Computed values

- alpha-Al2O3 (space group R-3c), Br on O's site, net spin 1 μB at charge +2 and 0 μB at charge +1, in a metastable form at charge +1: DFT-r2SCAN (remark: one charge is never the lowest (negative U); such barriers missed their lab check, and real ones can be far lower) classical barrier for hole capture at charge state +1 (configuration-coordinate diagram) 0.05 eV, Marcus activation energy for hole capture by the defect in charge state +1 0.07 eV
- (101)-oriented α-cristobalite SiO₂ with a single-silanol surface concentration of 4.9 × 10¹⁴ cm⁻², Nb atom (bonded to 5 F, and to O of the surface) of intact adsorbed NbF5, areal coverage of 0.61 per square nanometer: PBEsol ΔSCF on r2SCAN+rVV10 geometries (remark: its lab check passed, but had no case like this; its calibration, in a metal, may not carry over; less sure, as electrons probably drifted into a level that the hole pulls down; less sure for a transition metal in a compound) BE(Nb 3d5/2) relative to E_vac of the surface prior to adsorption (single-line experimental calibration) 215.20 eV
- tetragonal polymorph of Hf₀.₅Zr₀.₅O₂ (P42/nmc) with 6.25% of its cation sites taken by Lu and 6.25% by Ta, stress-free, Hf₁₄Zr₁₄Lu₂Ta₂O₆₄ SQS supercell, one configuration: r2SCAN+rVV10 mass density ρ 8.566 g/cm^3, effective phonon frequency of the polar modes 177 cm-1
- gas-phase reaction SiH3(StBu) → SiH3(SH) + Me2C=CH2: transition-state theory on r2SCAN-D4//PBE0-D3(BJ) (remark: not checked against measurements) log10 of the HPL rate constant k∞ in s⁻¹ at 200 °C -7.0, log10 of the HPL rate constant k∞ in s⁻¹ at 300 °C -3.3, log10 of the HPL rate constant k∞ in s⁻¹ at 400 °C -0.7
- non-crystalline In–Ga–Zn oxide with [In]:[Ga]:[Zn] = 4:2:3, Zn atom (bonded to 5 O; 2.67 Å from the defect) at interstitial H (charge -1; as a hydroxyl; nearest metals Zn at 2.3 Å, Zn at 2.5 Å, Zn at 2.7 Å, In at 2.7 Å and In at 2.8 Å): HSE06 on r2SCAN geometries (remark: such values missed their lab check; a learned potential made the glass; it may ionize in a larger cell; metals trap two of the electrons, and in HSE06 such forms are almost never as stable as charge +1) ⁶⁷Zn quadrupole coupling C_Q (eQV_zz/h) 7.3 MHz
- amorphous Ta₂O₅ with 4.7 OH/nm², reaction O-H* + Ru(C6H6)(chd) → O-Ru(C6H6)(chd·H)* (Ru(C6H6)(chd) = (benzene)(1,3-cyclohexadiene)ruthenium), surface cell area 1.27 nm², p = 10 Pa: transition-state theory on rev-vdW-DF2//r2SCAN+rVV10 (remark: this method missed its lab check on sticking probabilities; a lower path may exist; one patch of a glass that a learned potential made; the slab has a lower form) Arrhenius Ea of the reaction from the adsorbed state at 250 °C 0.49 eV, log10 of the rate constant from the adsorbed state in s⁻¹ at 250 °C 7.8, log10 of the forward rate per site in s⁻¹ at 250 °C, ignoring the reverse reaction 2.1
- chlorinated monoclinic HfO2(-111), with 9.2 Cl per nm², reaction Hf* + Cl* + H2(g) → HfH* + HCl(g) at a top Hf atom (originally bonded to 4 O and 3 Cl), 1.31 nm² cell: RPBE//r2SCAN+rVV10 (remark: not checked against measurements; includes the strain of a crowded layer; may include a rearrangement of the surface) energy change on ligand uptake 0.10 eV
- gas-phase reaction InMe2(iBu) → InMe2 + iBu: a collision-limit estimate on ωB97M-V//PBE0-D3(BJ) (remark: not checked against measurements) log10 of an upper bound on the high-pressure rate constant in s⁻¹ at 200 °C -8.5, log10 of an upper bound on the high-pressure rate constant in s⁻¹ at 300 °C -3.5, log10 of an upper bound on the high-pressure rate constant in s⁻¹ at 400 °C 0.0
- gas-phase reaction e + ScCl₂Br → ScClBr + Cl⁺ + 2e: B2GP-PLYP-D3(BJ)//ωB97X-D3(BJ) (remark: not checked against measurements) thermochemical threshold Eth(0 K) 18.16 eV
- unimolecular decomposition of SiI₂(g) to SiI(g) and I(g): ωB97M-V//ωB97X-D3(BJ) (remark: not checked against measurements) ΔE_diss(0 K) 2.82 eV
- monocation [Co(NCS)(H₂O)₅]⁺ in water solution, octahedral, quartet, ligand bound by 1 N; ligand, in any protonation state: thiocyanate: B3LYP-D4/C-PCM with 12 explicit outer waters mean cobalt–ligand nitrogen bond length 2.044 Å, mean Co–O(H2O) bond length 2.157 Å, number of hydrogen bonds donated to outer-sphere water molecules 10, number of hydrogen bonds accepted from outer-sphere water molecules 5
- product complex of the gas-phase silylation Mo(CH2CHCH2)Cp(CO)2 + SiH4 → Mo(SiH3)Cp(CO)2 + CH3CHCH2, multiplicity: singlet: ωB97X-D3(BJ) scissile Mo–C bond distance 2.29 Å, Mayer bond order of the reaction's scissile Mo–C bond 1.28, scissile H–Si bond distance 2.70 Å, Mayer bond order of the reaction's scissile H–Si bond 0.00, Mo–Si distance (bond formed in the reaction) 2.53 Å, Mayer bond index of the Mo-Si bond that the reaction creates 0.75
- the aqueous cleavage of the Hf-O bond of Hf(OH)3-OTi(OH)3 (a cluster model of doped or mixed HfO2) by H3PO4, 3 further explicit waters, etchant at 1 mol/L, an alternative to the lowest path found, a path on which the metal first binds the new group: PBE0-D3(BJ)/SMD//B3LYP-D4 (remark: this method missed its lab check; rough, as a constrained structure stands in for a saddle; the metal has fewer neighbors than in many solids, so may react far more easily than its film; the metal may hold too few waters; ωB97M-V's barriers on metals are below measured ones; forms with a further bridge, which can be much lower, were left out) overall free-energy barrier ΔG‡ (25 °C, largest climb from the reactants or any earlier minimum) 74.3 kJ/mol
- NiAl (space group Pm-3m), H trapped at a vacancy of Ni: DFT-r2SCAN (remark: not checked against measurements) log₁₀ cv for 50% H trapping at 100 °C (cv in vacancies per host atom) -5.7, log₁₀ cv for 50% H trapping at 400 °C (cv in vacancies per host atom) -3.4, log₁₀ cv for 50% H trapping at 800 °C (cv in vacancies per host atom) -2.3
- H/Si₀.₅Ge₀.₅(100)-(2×1) at a coverage of one H on each dimer atom, etch step (*Ge)(*GeH)(*Si)SiH + HF(g) → (*Ge)(*GeH)SiHF + *SiH (HF breaking the Si-Si back bond), initial d(Si–H) = 1.49 Å, d(Si–Si) = 2.36 Å, d(Si–Ge) = 2.40 and 2.45 Å at the reacting Si, 2.36 Å bond cleaved, 1.22 nm² supercell: r2SCAN+rVV10 (remark: not checked against measurements; one random arrangement of the alloy) reactant adsorption energy (negative if bound) -0.24 eV, ΔE_rxn from isolated reactants to product -0.62 eV
- aqueous H₂O₂ oxidation of the Ge–H bond in the SiGe model cluster GeH(SiH₃)₂–H, one-step oxidation, [etchant] = 1 M, 3 extra explicit H2O: LC-ωPBE-D3(BJ)/SMD//B3LYP-D4 (remark: this method missed its lab check) free energy of the pre-reaction complex with respect to the isolated reactants at 25 °C 28.2 kJ/mol, relative Gibbs free energy of the TS (separated reactants = 0, 25 °C, forms Ge-O and H-O, breaks Ge-H and O-O, transfers 4 H) 185.9 kJ/mol, product-complex free energy at 25 °C, referenced to the free reactants -330.4 kJ/mol